DFT results

| Compound | Case | Theory | Remark | Result |
|---|---|---|---|---|
| Si(100)-(2×1):F with one F on each dimer atom | etch step (*Ge)(*Si)SiF2 + HF(g) → (*Si)SiF3 + *GeH (HF breaking the Si-Ge back bond; once the site has reacted with 1 F2; Ge in place of one of the site's Si neighbours), 1.18 nm² supercell | r2SCAN+rVV10 | - | zero-point energy correction to the activation barrier, relative to the adsorbed state -0.11 eV; ΔZPE of the transition state relative to the separated reactants -0.05 eV; zero-point energy contribution to the adsorption energy prior to reaction 0.06 eV; change in zero-point energy from the separated reactants to the product 0.03 eV |
| amorphous SiO$_2$ surface with a coverage of 4.1 OH/nm² | etch step (*O)2SiF2 + HBr(g) → (*O)SiBrF2 + *OH (HBr breaking the Si-O back bond; once the site has reacted with 1 HF), at the Si atom initially bonded to two F (1.57, 1.58 Å) and two O (1.60, 1.61 Å), 1.61 Å bond cleaved, 1.45 nm² surface cell | r2SCAN+rVV10 | one patch of a glass that a learned potential made; one site of one small amorphous model; the surface is metastable, as it has a lower form | ΔZPE‡ (relative to the adsorbed state) 0.02 eV; ΔZPE (separated reactants → TS) 0.06 eV; zero-point contribution to the adsorption energy of the reactant 0.04 eV; zero-point vibrational energy (ZPVE) contribution to the reaction energy from isolated reactants to product 0.12 eV |